Calculated properties

Q: What does r²SCAN+rVV10 give for a shorted capacitor of polar (Pca21) HfO2 (001) between Ti-ended TiN(111) electrodes (8 cation planes thick, rock-salt TiN strained to fit the film, abrupt single-domain model, polarization counted from cubic fluorite, with 1/2 O added and 1/2 H added for each outermost cation at its top interface, polarized away from the top interface, at the interface that the polarization points away from) (remark: not checked against measurements)?
A: The Hf(film)–Ti(electrode) contacts per unit interface area is 24.2 per nm², the shortest Hf(film)–Ti(electrode) distance is 3.02 angstrom and the average Hf(film)–Ti(electrode) contact distance is 3.44 angstrom.